First-principles data

Calculations on orthorhombic Hg2CoF6 [Pnnm] with r²SCAN yield a computed lowest unoccupied minus highest occupied band energy on the Brillouin-zone sampling grid (can exceed the band gap, 0 if smaller than 0.1 eV) of 0.00 eV.